Formula	System	Method	Remark	Result
amorphous oxide of In and Zn in the atomic ratio 1:1	O atom (bonded to 3 In and 1 Zn; 2.80 Å from the defect) at an O vacancy (charge +2; the missing O was bonded to 2 In and 1 Zn; nearest metals In at 2.0 Å, In at 2.1 Å, Zn at 2.8 Å, Zn at 3.3 Å and Zn at 3.5 Å)	LAK on r²SCAN geometries	such values missed their lab check; a learned potential made the glass	¹⁷O quadrupolar coupling constant C_Q 3.83 MHz
amorphous InGaZnO4 quenched at 270 K/ps	O atom (bonded to 1 Ga and 2 Zn; 3.42 Å from the defect) at an O vacancy holding two H (charge +2; as one H on metal and a hydroxyl; the missing O was bonded to 2 In and 2 Ga; nearest metals Ga at 1.8 Å, In at 2.0 Å, Ga at 2.4 Å, In at 2.6 Å and In at 3.7 Å)	r2SCAN	such values missed their lab check; a learned potential made the glass	¹⁷O quadrupolar coupling constant C_Q 5.40 MHz; quadrupolar asymmetry 0.43
amorphous In-Ga-Zn oxide (In:Ga:Zn = 2:1:3)	O atom (bonded to 1 In, 1 Ga and 2 Zn; 3.43 Å from the defect) at interstitial H (charge -1; as a hydroxyl; nearest metals In at 2.5 Å, Zn at 2.7 Å, In at 2.8 Å, In at 2.8 Å and In at 3.1 Å)	HSE06 on r²SCAN geometries	such values missed their lab check; a learned potential made the glass; it may ionize in a larger cell; metals trap two of the electrons, and in HSE06 such forms are almost never as stable as charge +1; includes a lasting rearrangement of the glass	¹⁷O quadrupolar coupling constant C_Q -2.63 MHz
a-InGaZnO (In:Ga:Zn = 4:2:3)	O atom (bonded to 3 In; 3.09 Å from the defect) at interstitial H (charge -1; as H on metal; nearest metals Zn at 1.6 Å, In at 1.9 Å, In at 2.4 Å, In at 3.1 Å and In at 3.2 Å)	HSE06 on r²SCAN geometries	such values missed their lab check; a learned potential made the glass; usually not the lowest form at this charge; includes a lasting rearrangement of the glass	¹⁷O quadrupolar coupling constant C_Q 4.08 MHz
a-InGaZnO (In:Ga:Zn = 2:1:1)	O atom (bonded to 1 In and 2 Zn at 1.89 to 2.06 Å), melt-quench model no. 7, without defects	r2SCAN	such values missed their lab check; a learned potential made the glass	¹⁷O quadrupolar coupling constant C_Q 3.82 MHz; quadrupolar asymmetry 0.38
amorphous In-Zn oxide (In:Zn = 5:1)	O atom (bonded to 2 In and 2 Zn at 1.98 to 2.17 Å), defect-free, quenched sample 1	LAK on r²SCAN geometries	such values missed their lab check; a learned potential made the glass	¹⁷O quadrupolar coupling constant C_Q -2.07 MHz
amorphous In2O3	O atom (bonded to 4 In; to 3 In without the defect; 2.47 Å from the defect) at interstitial H (charge -1; as H on metal; nearest metals In at 1.8 Å, In at 2.0 Å, In at 2.5 Å, In at 3.3 Å and In at 3.7 Å)	HSE06 on r²SCAN geometries	such values missed their lab check; a learned potential made the glass; usually not the lowest form at this charge	¹⁷O quadrupolar coupling constant C_Q -1.56 MHz
amorphous oxide of Ga and Zn in the atomic ratio 1:1	O atom (bonded to 2 Ga and 1 Zn at 1.81 to 2.16 Å), melt-quench model no. 1, without defects	LAK on r²SCAN geometries	such values missed their lab check; a learned potential made the glass	¹⁷O quadrupolar coupling constant C_Q 4.31 MHz
a-InGaZnO (In:Ga:Zn = 1:3:6)	O atom (bonded to 1 Ga and 2 Zn at 1.79 to 1.95 Å), melt-quench model no. 2, without defects	HSE06 on r²SCAN geometries	such values missed their lab check; a learned potential made the glass; the sign means little, as η is near 1	¹⁷O quadrupolar coupling constant C_Q 4.33 MHz
a-InGaZnO (In:Ga:Zn = 5:1:6)	O atom (of a hydroxyl; neighbours Zn at 2.08 Å (which has 4 O), Zn at 2.13 Å (5 O), Zn at 2.16 Å (5 O); H at 0.978 Å; 0.98 Å from the defect) at interstitial H (charge -1; as a hydroxyl; nearest metals Zn at 2.3 Å, Zn at 2.4 Å, Zn at 2.8 Å, Zn at 2.8 Å and In at 2.8 Å)	r2SCAN	such values missed their lab check; a learned potential made the glass; it may ionize in a larger cell; metals trap two of the electrons, and in HSE06 such forms are almost never as stable as charge +1; includes a lasting rearrangement of the glass	¹⁷O quadrupolar coupling constant C_Q -5.29 MHz; quadrupolar asymmetry 0.42
a-InGaZnO (In:Ga:Zn = 2:2:1)	O atom (bonded to 1 In and 2 Ga at 1.88 to 2.12 Å), melt-quench model no. 7, without defects	r²SCAN with semicore states	such values missed their lab check; a learned potential made the glass	¹⁷O quadrupolar coupling constant C_Q 5.27 MHz
a-InGaZnO (In:Ga:Zn = 3:1:2)	O atom (bonded to 2 In and 1 Ga; to 2 In, 1 Ga and 1 Zn without the defect; 3.02 Å from the defect) at an O vacancy (charge +2; the missing O was bonded to 3 In and 1 Zn; nearest metals In at 2.4 Å, In at 2.4 Å, In at 2.4 Å, Zn at 2.9 Å and In at 3.2 Å)	LAK on r²SCAN geometries	such values missed their lab check; a learned potential made the glass	¹⁷O quadrupolar coupling constant C_Q -3.11 MHz
amorphous In-Ga-Zn oxide (In:Ga:Zn = 1:3:2)	O atom (bonded to 1 In and 2 Ga; 3.10 Å from the defect) at an O vacancy holding one H (charge +1; as H on metal; the missing O was bonded to 1 In and 2 Ga; nearest metals Ga at 1.9 Å, Ga at 1.9 Å, In at 2.7 Å, Zn at 3.4 Å and In at 3.5 Å)	HSE06 on r²SCAN geometries	such values missed their lab check; a learned potential made the glass	¹⁷O quadrupolar coupling constant C_Q 6.34 MHz
amorphous oxide of In and Zn in the atomic ratio 1:3	O atom (bonded to 2 In and 2 Zn; 1.91 Å from the defect) at an O vacancy (charge +2; the missing O was bonded to 3 In and 1 Zn; nearest metals Zn at 1.7 Å, In at 2.6 Å, In at 2.7 Å, In at 2.8 Å and Zn at 3.2 Å)	r2SCAN	such values missed their lab check; a learned potential made the glass; includes a lasting rearrangement of the glass	¹⁷O quadrupolar coupling constant C_Q 3.64 MHz; quadrupolar asymmetry 0.87
a-InGaZnO (In:Ga:Zn = 1:2:1)	O atom (bonded to 1 In and 2 Ga; 3.46 Å from the defect) at an O vacancy holding two H (charge +2; as one H on metal and a hydroxyl; the missing O was bonded to 1 Ga and 3 Zn; nearest metals Zn at 1.8 Å, Zn at 1.9 Å, Zn at 2.1 Å, Ga at 2.4 Å and In at 3.4 Å)	r2SCAN	such values missed their lab check; a learned potential made the glass	¹⁷O quadrupolar coupling constant C_Q 3.42 MHz; quadrupolar asymmetry 0.79
amorphous oxide of In and Ga in the atomic ratio 1:1	O atom (bonded to 1 In and 2 Ga; 3.18 Å from the defect) at an O vacancy holding one H (charge -1; as H on metal; the missing O was bonded to 1 In and 2 Ga; nearest metals In at 1.5 Å, Ga at 1.7 Å, Ga at 2.7 Å, Ga at 3.5 Å and In at 3.7 Å)	HSE06 on r²SCAN geometries	such values missed their lab check; a learned potential made the glass; metals trap two of the electrons, and in HSE06 such forms are almost never as stable as charge +1	¹⁷O quadrupolar coupling constant C_Q 4.52 MHz
a-InGaZnO (In:Ga:Zn = 1:1:4)	O atom (bonded to 1 In and 3 Zn at 1.94 to 2.14 Å), melt-quench model no. 4, without defects	r²SCAN with semicore states	such values missed their lab check; a learned potential made the glass	¹⁷O quadrupolar coupling constant C_Q 3.03 MHz
amorphous In-Ga-Zn oxide (In:Ga:Zn = 1:1:2)	O atom (bonded to 2 In and 1 Ga at 1.83 to 2.16 Å), defect-free, quenched sample 6	r2SCAN	such values missed their lab check; a learned potential made the glass	¹⁷O quadrupolar coupling constant C_Q 5.82 MHz; quadrupolar asymmetry 0.06